formula	symmetry	case	theory	remark	result
lead bromide (PbBr₂)	Pnma, #62	two-dimensional (2D) nanosheet, 1 monolayer	rev-vdW-DF2	-	average nearest-neighbour interatomic distance 3.062 Å; thickness between the outermost atoms 3.416 Å; cell parameter a 4.402 Å
Fe2SbAsS2	P-1	(010) surface, 10.8 Å film	WC	doubtful	WF 4.48 eV